First-principles data

ordered Al0.75Ga0.25N [Pm-3m, No. 221] by PBE+D3(BJ) (remark: doubtful: it includes the strain energy of another functional's geometry) => ΔE_mix vs. Fm-3m AlN and Fm-3m GaN 38.60 meV atom⁻¹